Computed values

Formula & System & Functional & Remark & Result \\
\hline
the first intermediate in the aqueous cleavage of the B-O bond of B(OH)F-OSi(OH)3 (a cluster model of borosilicate glass) by water & 3 further explicit waters, in pure water, associative path; at this point: adduct & B3LYP-D4/C-PCM & - & B–O distance to the leaving group 1.431 Å \\
substrate-free HfO2 film 7 cation layers thick, cut parallel to the (010) plane of the monoclinic P21/c crystal & bare surfaces & PBEsol on r2SCAN+rVV10 geometries & not checked against measurements & surface energy σ (mean of both faces) 1.50 J/m²; energy with respect to the bulk monoclinic (P21/c) phase 353.6 meV per cation; vacuum-level difference ΔE_vac between the two sides (absolute value) 0.00 eV \\